Calculated properties

formula; symmetry; functional; bulk elastic modulus [GPa]
CaScSe2; P4/mmm; DFT-LDA; 75
SrCaZnBi2; Cmc2_1; PET-OMat-S (machine-learned potential); 32
TaRh; Pnma; PET-OMat-S (machine-learned potential); 222
AsSAt; P2_1/m; DFT-LDA; 23